DFT results

With r²SCAN, we obtain for BaMnOsO6 (P312) (-3% biaxial strain in the (0001) plane) a magnetization M of 0.56 Bohr magnetons per atom.
With GGA-PBEsol, we obtain for Co1 Pt7 (I4/mmm) a magnetization M of 0.44 Bohr magnetons per atom.
With HSE06+D3(BJ), we obtain for C$_8$H$_{20}$AsLiO$_4$ (C2/c) (at 6 GPa) a magnetization M of 0.06 Bohr magnetons per atom.
Calculations on alpha-Fe$_2$O$_3$ with HSE12s yield a magnetization M of 2.00 Bohr magnetons per atom. Experiment gives Fe2O3 (R-3c) a saturation moment per atom of 0.002 μB (α (hematite), in a saturating field, along perpendicular to [111], weak ferromagnetic moment of canted antiferromagnet).